Crystal; Space group; System; Theory; Surface energy [J/m2]
Rh5Ni (110) surface; P4/mmm; 5.7 Å film; GGA-PBEsol; 2.74